Task: estimate the AM05 result for Zr3TaC (Pm-3m).
Answer: volume 18.3 Å³/atom